First-principles data

Formula & Symmetry & System & experiment & Theory & Remark & Result \\
\hline
3C-SiC & F-43m & Cl on C's site, charge +1, no free-carrier scattering & - & HSE06 (partly with r²SCAN force constants) + T-matrix and Boltzmann transport & the same calculation in r2SCAN missed its lab check on dopants that give free carriers; the defect's scattering is probably a little low; may not be converged in the phonon mesh; from a small supercell, whose images affect the defect strongly & lattice thermal conductivity at room temperature for a defect concentration of 1 × 10¹⁷ cm⁻³ 539 W/(m K); phonon thermal conductivity at room temperature and a defect density of 1 × 10¹⁸ cm⁻³ 521 W/(m K); lattice thermal conductivity at room temperature for a defect concentration of 1 × 10¹⁹ cm⁻³ 424 W/(m K); κ_ph (T = 300 K, N_def = 1 × 10²⁰ cm⁻³) 245 W/(m K); k_L (300 K, defect conc. 1e21 cm⁻³) 113 W/(m K) \\
corundum-type Ga2O3 & - & - & Ga2O3 (β, C2/m): thermal conductivity = 0.2 W/(cm K) & HSE06 (partly with r²SCAN force constants) + Boltzmann transport (3- and 4-phonon and isotope scattering) & not checked against measurements & phonon thermal conductivity normal to the c-axis at room temperature 14.2 W/(m K); lattice thermal conductivity along the c axis at room temperature 15.6 W/(m K) \\
zinc-blende BAs & - & Cu in an interstitial position, charge +1, no free-carrier scattering, 1e20 defects/cm³ & - & HSE06 (partly with r²SCAN force constants) + T-matrix and Boltzmann transport & the same calculation in r2SCAN missed its lab check on dopants that give free carriers & LTC at room temperature with the defect modelled as massless and altering only the interatomic force constants 224 W/(m K) \\
alpha-Al2O3 & R-3c & Au on Al's site, charge +2, no free-carrier scattering, 1e20 defects/cm³, averaged over directions & - & r²SCAN + T-matrix and Boltzmann transport & this method missed its lab check on dopants that give free carriers; the defect's scattering is probably a little low; may not be converged in the phonon mesh & κ_L (300 K, defect IFC perturbation only) 34.9 W/(m K) \\
C & Fd-3m & Sr on C's site, charge -1, 1 unpaired electron, no free-carrier scattering, 1e20 defects/cm³ & - & r²SCAN + T-matrix and Boltzmann transport & this method missed its lab check on dopants that give free carriers; leaves out scattering by the defect's spin or reorientation; its structure depends on the supercell's size & LTC at room temperature with the defect modelled solely by its mass difference ΔM 568 W/(m K); κ_L (300 K, defect IFC perturbation only) 438 W/(m K) \\
ZnInGaO4 & R3m, rhombohedral & substitutional Mg impurity at the In site, ordered model, charge +1, no free-carrier scattering, 1e20 defects/cm³, averaged over directions & - & HSE06 (partly with r²SCAN force constants) + T-matrix and Boltzmann transport & the same calculation in r2SCAN missed its lab check on dopants that give free carriers; the defect's scattering is probably a little low; the real, disordered material conducts heat much less well & LTC at room temperature with a 20 nm boundary MFP 4.85 W/(m K); LTC at room temperature with a 100 nm boundary MFP 7.96 W/(m K); LTC at room temperature with a 1000 nm boundary MFP 13.1 W/(m K) \\
zinc-blende GeSi & - & substitutional Ca impurity at the Ge site, ordered model, charge -2, Ca relaxed off the site, no free-carrier scattering & - & HSE06 (partly with r²SCAN force constants) + T-matrix and Boltzmann transport & the same calculation in r2SCAN missed its lab check on dopants that give free carriers; rough, as it's largely extrapolated to long waves; from a small supercell, whose images affect the defect strongly; the real, disordered material conducts heat much less well & k_L (300 K, defect conc. 1e21 cm⁻³) 10.7 W/(m K) \\
AlN & - & substitutional Bi impurity at the Al site, neutral, 1e20 defects/cm³ & - & r²SCAN + T-matrix and Boltzmann transport & this method missed its lab check & phonon thermal conductivity normal to the c-axis at room temperature 94.8 W/(m K); lattice thermal conductivity along the c axis at room temperature 98.2 W/(m K) \\